When a C atom (bonded to 3 H and C; one of 2 alike) of intact adsorbed 3-hexyne on clean (110) surface of molybdenum (adsorbed at a surface density of 0.89 × 10¹⁴ per cm²) is calculated with RPBE ΔSCF on r2SCAN+rVV10 geometries (remark: not checked against measurements), the core-level C 1s binding-energy shift (relative to C bonded to 3 H and C in gaseous hexyne, after adding the adsorbate-free surface's work function) is -1.22 eV. We ran ωB97M-V//ωB97X-D3(BJ) on gaseous PH2(iPr) (name: isopropylphosphine) and found that its change in the cation's energy on relaxing from the neutral's geometry is -0.62 eV. When interstitial As in tetragonal BaTiO3 in P4mm is calculated with r²SCAN (remark: the perfect host is probably unstable at 0 K), the Bader charge of the As atom (defect charge +5) is 2.51 e, the Bader charge of the As atom (defect charge +4) is 2.08 e, the Bader charge of the As atom (defect charge +3) is 1.67 e and the Bader charge of the As atom (defect charge -1) is -0.16 e. When an N atom (bonded to 2 C and Hf; one of 2 alike) of intact adsorbed Hf(NEtMe)4 on pristine monoclinic HfO2(-111) (adsorbed at a surface density of 0.76 × 10¹⁴ per cm²) is calculated with PBEsol ΔSCF on r2SCAN+rVV10 geometries (remark: not checked against measurements), the core-level N 1s binding-energy shift (relative to N bonded to 2 C and Hf in gaseous Hf(NEtMe)4) is -0.51 eV. We ran LC-ωPBE-D3(BJ)/SMD//B3LYP-D4 on the aqueous cleavage of the Si-F bond of Si(OSiH3)3-F (a cluster model of fluorinated SiO2) by NH3 (3 additional explicit water molecules, 1 M etchant, associative mechanism) (remark: this method missed its lab check) and found that its Gibbs energy barrier at 25 °C (largest rise from the reactants or any minimum reached first) is 89.2 kJ/mol and its log10 of the Eyring rate per bond in s⁻¹ (25 °C, 1 mol/L of etchant) is -2.8. We ran LDA on the tetragonal (P42/nmc) phase of Hf0.5Zr0.5O2 with cation-site Gd on 6.25% of cation sites and anion-site F on 3.12% of anion sites (stress-free, Hf15Zr15Gd2O62F2 SQS supercell, one configuration) (remark: the same calculation in r2SCAN+rVV10 missed its lab check) and found that its mean static permittivity (at fixed strain) is 41.6, its lowest principal static permittivity (at fixed strain) is 21.2, its middle principal static permittivity (at fixed strain) is 49.6 and its highest principal static permittivity (at fixed strain) is 53.8. When *SiCl3N(C(CH3)(NCH3))(CH3) → *SiCl2N(C(CH3)(NCH3))(CH3) + *Cl on δ-Ni2Si(100) (Ni-term., b < a < c) is calculated with rev-vdW-DF2 (remark: not checked against measurements; a lower, chelated state may have been missed), the reaction energy (each species adsorbed separately) is -1.43 eV. We ran r²SCAN on an In atom (neighbours O at 2.10, 2.11, 2.12, 2.14, 2.15 and 2.51 Å; nearest metal Zn at 3.09 Å; 3.1 Å from the defect) at interstitial H (charge +1; as a hydroxyl; nearest metals In at 2.5 Å, In at 2.7 Å, Ga at 2.7 Å, Ga at 2.9 Å and In at 3.1 Å) in InGaZnO4 with an amorphous structure (remark: such values missed their lab check, which had only other elements; a learned potential made the glass) and found that its quadrupole coupling C_Q of ¹¹⁵In is 256 MHz and its field-gradient asymmetry η is 0.25. We ran r2SCAN+rVV10 on Hf(OMe)4 adsorbed on amorphous SiO2 with 2.1 OSiMe3 and 2.1 OH per nm² (adsorbed as the whole molecule, 0.69 per square nanometre) (remark: not checked against measurements; one small patch, and a learned potential made the glass; counts from the monomer, though the vapour can be largely dimers; the surface is metastable, as it has a lower form; at best metastable, as a reacted form is lower in r2SCAN+rVV10) and found that its adsorption energy (negative if bound) is -1.25 eV. When dimethylaluminum chloride on clean MgO(100) (adsorbed as the whole molecule, 0.71 per square nanometre) is calculated with ωB97M-V//r2SCAN+rVV10 (remark: not checked against measurements), the adsorption energy (against half a free [AlMe2Cl]2 molecule) is -1.61 eV. When rutile-structured TiO2 with 2 aluminum substituted for titanium and 1 missing oxygen atom per 16 formula units (lowest arrangement found, (110) film at -1% biaxial strain, space group Fmm2, the ideal rutile cell's axes a ≤ b, single domain at 0 K and fixed strain) is calculated with LDA (remark: the same calculation in r2SCAN+rVV10 missed its lab check; the rutile cell can't hold a distortion that may lower it; functionals disagree on how polar it is; for one orientation of the dopants; the cell is polar, so this may be a frozen ferroelectric's response; undoped rutile TiO2 comes out much too soft), the permittivity between fields of ±1 MV/cm (normal to the film) is 116, the polarization induced by 1 MV/cm (normal to the film, in the stiffer sense) is 7.22 μC/cm² and the energy density stored at 1 MV/cm (normal to the film, in the stiffer sense) is 3.12 J/cm³. When the band of the bend of H bonded to two Si (one mode per cell) at the reacting site after the step SiH3* → SiH* + H2(g) (at two bonded surface atoms (Si-SiH3 and Si-H)) on otherwise H-covered Si(110) (1.3 nm² cell) is calculated with PBEsol (remark: not checked against measurements; the product may have lower forms; rough, from few k-points), the infrared intensity (per cell, summed over both in-plane directions) is 1000 km/mol. When the aqueous equilibrium [MoO3(OH)]⁻ + C3H4O4 ⇌ [MoO2(C3H2O4)(OH)(H2O)]⁻ (ligand, in any protonation state: malonate) is calculated with r2SCAN-D4/SMD//B3LYP-D4 with 12 explicit outer waters (remark: not checked against measurements, and ωB97M-V/SMD's mean absolute error on binding constants is 1.8 log units), the log10 of the equilibrium constant at 25 °C is -0.2. We ran DD-RSH-CAM on a substitutional Sn impurity at the Y site in beta-YF3 (remark: the carriers may be the host's own; a charge may not be stable; the host's gap may be too wide; this method missed its lab check) and found that its transition level above valence band (-1/-2) is 11.36 eV, its transition level below conduction band (-1/-2) is 2.20 eV, its transition level above valence band (-2/-3) is 11.92 eV and its transition level below conduction band (-2/-3) is 1.65 eV. When a rearranged model of OH-containing a-Ta2O5 with HF adsorbed at an areal density of 1.6 nm⁻² (surface area of 1.27 nm² per cell) is calculated with r2SCAN+rVV10 (remark: from a provisional projection; one patch of a glass that a learned potential made), the mean F-Ta ICOHP (added F bonded to 1 Ta) is -6.35 eV and the mean F-Ta bond order ICOBI (added F bonded to 1 Ta) is 0.72. We ran RPBE ΔSCF on r2SCAN+rVV10 geometries on a surface W atom (bonded to 10 W, and to O of the adsorbate; level with the adsorbate-free surface's top heavy atom; one of 3 alike) beside adsorbed atomic O on bare W(110) (coverage 0.88 per nm²) (remark: its lab check passed, but had no case like this) and found that its core-level W 4f7/2 binding energy (from the Fermi level, calibrated to one measured line) is 31.48 eV and its core-level W 4f7/2 binding-energy shift (relative to the substrate's own line) is 0.09 eV.